Calculated properties

Within transition-state theory on rev-vdW-DF2//r2SCAN+rVV10 (no better than guessing on published processes), the initial uptake of tricarbonyl(trimethylenemethane)ruthenium with no inhibitor on a-WO$_3$ (4.1 OH/nm², model of W native oxide) vs. a-SiO$_2$ (4.1 OH/nm²) (precursor at 10 Pa) (remark: this method missed its lab check on sticking probabilities; first steps on ideal surfaces, not a film's selectivity; one patch of a glass that a learned potential made; the reference surface relaxed to a lower form; the slab has a lower form; this approach missed its lab check on selectivity) is found to have an orders of magnitude in uptake-rate ratio, oxidized W over SiO$_2$, at 150 °C of -0.6.